Computed values

orthorhombic SrAlSb (Pnma, no. 62); r2SCAN+rVV10; B<sub>0</sub>: 42 GPa
tetragonal ZrTi<sub>2</sub>Ga<sub>4</sub> (I4/mmm, no. 139); r²SCAN; Zr 4d orbital occupancy per atom: 3.1; band center ε_4d − E<sub>F</sub> of occupied Zr states: -1.70 eV; Ti 3d orbital occupancy per atom: 3.0; band center ε_3d − E<sub>F</sub> of occupied Ti states: -1.44 eV; Ga 4s orbital occupancy per atom: 1.0; band center ε_4s − E<sub>F</sub> of occupied Ga states: -6.89 eV
tetragonal NiCuZn<sub>2</sub> (P4/mmm, no. 123); r²SCAN; unsigned quadrupole coupling constant (QCC) of Cu: 17.7 MHz; highest nuclear quadrupole resonance frequency of copper: 8.86 MHz; EFG V<sub>zz</sub> (Zn): 2.11 ×10²¹ V/m²; asymmetry parameter of the electric field gradient at Zn: 0.12; unsigned quadrupole coupling constant (QCC) of Zn: 6.23 MHz; highest nuclear quadrupole resonance frequency of zinc: 1.86 MHz
monoclinic Sc<sub>2</sub>(CN<sub>2</sub>)<sub>3</sub> (scandium carbodiimide) (C2/m, no. 12); r²SCAN; formation energy: -0.80 eV per atom